DFT results

| formula | space group | case | method | strain energy [meV per atom] | average of the two in-plane principal stresses (tension taken as positive) [GPa] |
|---|---|---|---|---|---|
| TiWAs2 | #44 | (010)-plane biaxial strain: +1% | PET-OMat-S (machine-learned potential) | 2.162 | 2.101 |